DFT results

At the PBEsol on r2SCAN geometries level, K at an Ta site in a-Ta<sub>39</sub>Al<sub>14</sub>N<sub>47</sub> (site average) (remark: not checked against measurements; a learned potential made the glass; other atoms move most in some hops; some hops don't start from their lowest state; some hops differ from the host atom's; only 2 sites gave a value; sites were chosen for an easy hop of the host's atom) shows an activation energy of the vacancy hop relative to that of Ta itself (difference in barriers minus vacancy binding) of -1.06 eV. According to PBEsol on r2SCAN geometries, Be at an Ta site in a-Ru<sub>37</sub>Ta<sub>37</sub>N<sub>26</sub> (site average) (remark: not checked against measurements; a learned potential made the glass; some hops differ from the host atom's; only 1 site gave a value; sites were chosen for an easy hop of the host's atom) has an activation energy of the vacancy hop relative to that of Ta itself (difference in barriers minus vacancy binding) of -2.19 eV. At the PBEsol on r2SCAN geometries level, Ti at an Ta site in a-Ir<sub>45</sub>Ta<sub>55</sub> (site average) (remark: the same calculation in r2SCAN missed its lab check; a learned potential made the glass; only 2 sites gave a value; sites were chosen for an easy hop of the host's atom) shows an activation energy of the vacancy hop relative to that of Ta itself (difference in barriers minus vacancy binding) of -0.13 eV.